DFT results

compound  system  functional  remark  quadrupolar coupling constant of ⁹¹Zr [MHz]
monoclinic ZrO₂  niobium–fluorine defect pair (Nb_Zr–Fᵢ), charge -1, spin 1/2, about C1 symmetry, nucleus: Zr with 7 O at 2.05 to 2.30 Å, 3.38 Å from the atom with the most spin  PBEsol on HSE06 geometries  not checked against measurements  -33.8